First-principles data

FeAg2SiS4 (#7) by r2SCAN and HSE06 => C44 15.9 GPa, C55 18.0 GPa, C66 14.8 GPa, C15 1.7 GPa, C25 0.0 GPa, C35 1.7 GPa